We ran DFT (r2SCAN) on BaSrTa2O6 in P4/mmm, No. 123 and found that its ρ_calc is 8.47 g/cm^3, its signed distance to the hull of all other phases (positive above) is 55 meV atom⁻¹, its cohesive energy of the solid is 6.81 eV per atom and its Fermi-level density of states is 0.23 per eV per atom.